* CaFe₂SnO₆ (space group C2/c, #15): r²SCAN E_f -2.08 eV atom⁻¹
* GaRhI₆ (space group Fdd2, #43): r²SCAN+D4 E_f -0.41 eV atom⁻¹
* SrCoCuP₂ (space group P4/nmm, #129): r²SCAN E_f -0.74 eV atom⁻¹
* β-Fe₂O(PO₄): GGA-PBE E_f -1.65 eV atom⁻¹
* Cs2MnCl4 (space group P21/m): GGA-PBE E_f -1.70 eV atom⁻¹ [lab value: Cs2MnCl4 (phase not stated): formation enthalpy -333.8 kcal/mol (298 K, solution calorimetry)]
* BaY(BO₃)(CO₃) (space group P2₁/m, #11): r²SCAN E_f -2.89 eV atom⁻¹
* Y₃Ni₁₃B₂ (space group P6/mmm, #191): r²SCAN E_f -0.41 eV atom⁻¹
* Mo₃Hg (space group Pm3̄n, #223): r²SCAN E_f 0.38 eV atom⁻¹
* MnOCl (space group Pmmn, #59): GGA-PBE E_f -1.34 eV atom⁻¹
* Lu₃Ni₃Bi₄ (space group I4̄3d, #220): r²SCAN E_f -0.52 eV atom⁻¹
* RaTi₂OTe₂ (space group P4/mmm, #123): r²SCAN E_f -1.71 eV atom⁻¹
* La₄Ag₆O₄Se₅ (space group I4/mmm, #139): r²SCAN E_f -1.88 eV atom⁻¹